Simulation summary

When interstitial Al in GeAsSe (Pnna) is calculated with r²SCAN+rVV10 with HSE06 band edges (remark: a lower state may be missing; an unsure finite-size correction), the zero phonon line (hole capture at charge +2) is 1.37 eV, the relaxation energy (hole capture at charge +2) is 0.20 eV, the mean phonon energy (hole capture at charge +2) is 20 meV, the lower bound on the Huang Rhys factor (hole capture at charge +2) is 9.8, the classical barrier to nonradiative capture (hole capture at charge +2) is 1.70 eV and the emission width at 300 K (hole capture at charge +2) is 0.25 eV. We ran DD-RSH-CAM on As on O's site in HfSiO4 (I41/amd) (remark: this method missed its lab check on levels) and found that its zero phonon line (hole capture at charge -1) is 5.42 eV, its relaxation energy (hole capture at charge -1) is 1.09 eV, its mean phonon energy (hole capture at charge -1) is 67 meV, its lower bound on the Huang Rhys factor (hole capture at charge -1) is 16.4, its classical barrier to nonradiative capture (hole capture at charge -1) is 4.29 eV and its emission peak if radiative (hole capture at charge -1) is 4.33 eV. We ran DD-RSH-CAM on interstitial Al (Al_i) in ceria (cerium(IV) oxide) (remark: a lower state may be missing; this method missed its lab check on levels) and found that its zero phonon line (hole capture at charge +2) is 3.33 eV, its relaxation energy (hole capture at charge +2) is 1.06 eV, its mean phonon energy (hole capture at charge +2) is 65 meV, its lower bound on the Huang Rhys factor (hole capture at charge +2) is 16.4, its classical barrier to nonradiative capture (hole capture at charge +2) is 1.21 eV and its emission peak if radiative (hole capture at charge +2) is 2.27 eV. When substitutional Bi on the Si site (BiSi) in sinoite (disilicon dinitride oxide) is calculated with DD-RSH-CAM (remark: this method missed its lab check on levels), the zero phonon line (electron capture at charge 0) is 4.53 eV, the relaxation energy (electron capture at charge 0) is 1.21 eV, the mean phonon energy (electron capture at charge 0) is 81 meV, the classical barrier to nonradiative capture (electron capture at charge 0) is 2.27 eV, the emission peak if radiative (electron capture at charge 0) is 3.32 eV and the emission width at 300 K (electron capture at charge 0) is 0.77 eV. We ran r²SCAN with HSE06 band edges on substitutional Se on the O site (SeO) in polar orthorhombic zirconium oxide (lattice site of multiplicity 4 and Wyckoff letter a, bonded to 3 Zr and 1 O, bond lengths averaging 2.23 Å) and found that its zero phonon line (electron capture at charge +2) is 3.32 eV, its relaxation energy (electron capture at charge +2) is 2.37 eV, its mean phonon energy (electron capture at charge +2) is 45 meV, its lower bound on the Huang Rhys factor (electron capture at charge +2) is 53.0, its classical barrier to nonradiative capture (electron capture at charge +2) is 0.09 eV and its emission width at 300 K (electron capture at charge +2) is 0.92 eV. We ran r²SCAN with HSE06 band edges on interstitial W (W_i) in CuAu-ordered GaAlAs2 (P-4m2, No. 115) (ordered alloy) (remark: a lower state may be missing) and found that its zero phonon line (electron capture at charge +1) is 0.93 eV, its relaxation energy (electron capture at charge +1) is 0.13 eV, its mean phonon energy (electron capture at charge +1) is 32 meV, its lower bound on the Huang Rhys factor (electron capture at charge +1) is 3.9, its classical barrier to nonradiative capture (electron capture at charge +1) is 1.26 eV and its emission width at 300 K (electron capture at charge +1) is 0.20 eV. We ran r²SCAN with HSE06 band edges on substitutional As on the O site (AsO) in normal spinel magnesium aluminum oxide (remark: this method missed its lab check on levels) and found that its zero phonon line (hole capture at charge -1) is 4.38 eV, its relaxation energy (hole capture at charge -1) is 1.21 eV, its mean phonon energy (hole capture at charge -1) is 76 meV, its lower bound on the Huang Rhys factor (hole capture at charge -1) is 16.0, its classical barrier to nonradiative capture (hole capture at charge -1) is 2.08 eV and its emission width at 300 K (hole capture at charge -1) is 0.75 eV. When interstitial Co (Co_i) in h-boron nitride (P63/mmc, No. 194) is calculated with HSE06 (remark: a lower state may be missing; this method missed its lab check on levels), the zero phonon line (hole capture at charge 0) is 4.31 eV, the relaxation energy (hole capture at charge 0) is 0.96 eV, the mean phonon energy (hole capture at charge 0) is 89 meV, the lower bound on the Huang Rhys factor (hole capture at charge 0) is 10.9, the classical barrier to nonradiative capture (hole capture at charge 0) is 2.92 eV and the emission peak if radiative (hole capture at charge 0) is 3.35 eV. We ran HSE06 on substitutional H on the O site (HO) in cubic scandium(III) oxide (Ia-3, No. 206) (remark: this method missed its lab check on levels) and found that its zero phonon line (hole capture at charge 0) is 5.13 eV, its relaxation energy (hole capture at charge 0) is 0.94 eV, its mean phonon energy (hole capture at charge 0) is 69 meV, its lower bound on the Huang Rhys factor (hole capture at charge 0) is 13.6, its classical barrier to nonradiative capture (hole capture at charge 0) is 4.67 eV and its emission peak if radiative (hole capture at charge 0) is 4.19 eV. We ran DD-RSH-CAM on substitutional Zn on the Mg site (ZnMg) in magnesia (MgO) (Fm-3m, No. 225) and found that its zero phonon line (electron capture at charge +1) is 7.39 eV, its relaxation energy (electron capture at charge +1) is 1.38 eV, its mean phonon energy (electron capture at charge +1) is 66 meV, its lower bound on the Huang Rhys factor (electron capture at charge +1) is 21.0, its classical barrier to nonradiative capture (electron capture at charge +1) is 6.54 eV and its emission peak if radiative (electron capture at charge +1) is 6.01 eV. We ran HSE06 on interstitial F (F_i) in C-type dysprosium(III) oxide (remark: a lower state may be missing; this method missed its lab check on levels) and found that its zero phonon line (electron capture at charge 0) is 4.96 eV, its relaxation energy (electron capture at charge 0) is 1.21 eV, its mean phonon energy (electron capture at charge 0) is 46 meV, its lower bound on the Huang Rhys factor (electron capture at charge 0) is 26.2, its classical barrier to nonradiative capture (electron capture at charge 0) is 2.92 eV and its emission peak if radiative (electron capture at charge 0) is 3.76 eV. When substitutional Ru on the Nb site (RuNb) in B-niobia (C2/c, No. 15) is calculated with DD-RSH-CAM, the zero phonon line (hole capture at charge -1) is 2.78 eV, the relaxation energy (hole capture at charge -1) is 0.81 eV, the mean phonon energy (hole capture at charge -1) is 89 meV, the lower bound on the Huang Rhys factor (hole capture at charge -1) is 9.1, the classical barrier to nonradiative capture (hole capture at charge -1) is 1.20 eV and the emission peak if radiative (hole capture at charge -1) is 1.97 eV. When interstitial Al (Al_i) in rutile titania (P42/mnm, No. 136) is calculated with HSE06 (remark: a lower state may be missing; this method missed its lab check on levels), the zero phonon line (hole capture at charge +2) is 3.13 eV, the relaxation energy (hole capture at charge +2) is 0.91 eV, the mean phonon energy (hole capture at charge +2) is 80 meV, the lower bound on the Huang Rhys factor (hole capture at charge +2) is 11.4, the classical barrier to nonradiative capture (hole capture at charge +2) is 1.35 eV and the emission peak if radiative (hole capture at charge +2) is 2.22 eV. When substitutional In on the C site (InC) in 4H-carborundum (P63mc, No. 186) (2b site, CN = 4 (Si), d_avg = 1.88 Å) is calculated with HSE06 (remark: not checked against measurements), the zero phonon line (hole capture at charge -1) is 2.05 eV, the relaxation energy (hole capture at charge -1) is 0.34 eV, the mean phonon energy (hole capture at charge -1) is 82 meV, the lower bound on the Huang Rhys factor (hole capture at charge -1) is 4.1, the classical barrier to nonradiative capture (hole capture at charge -1) is 2.17 eV and the emission peak if radiative (hole capture at charge -1) is 1.71 eV. When substitutional Ta on the Pb site (TaPb) in tetragonal lead titanium oxide is calculated with DD-RSH-CAM, the zero phonon line (hole capture at charge +2) is 2.68 eV, the relaxation energy (hole capture at charge +2) is 0.84 eV, the mean phonon energy (hole capture at charge +2) is 73 meV, the lower bound on the Huang Rhys factor (hole capture at charge +2) is 11.5, the classical barrier to nonradiative capture (hole capture at charge +2) is 1.01 eV and the emission peak if radiative (hole capture at charge +2) is 1.84 eV. We ran DD-RSH-CAM on interstitial As (As_i) in zincblende boron monophosphide (F-43m, No. 216) (remark: a lower state may be missing; not converged with the cell's size; this method missed its lab check on levels) and found that its zero phonon line (hole capture at charge -1) is 1.22 eV, its relaxation energy (hole capture at charge -1) is 0.21 eV, its mean phonon energy (hole capture at charge -1) is 52 meV, its lower bound on the Huang Rhys factor (hole capture at charge -1) is 4.0, its classical barrier to nonradiative capture (hole capture at charge -1) is 1.20 eV and its emission peak if radiative (hole capture at charge -1) is 1.01 eV.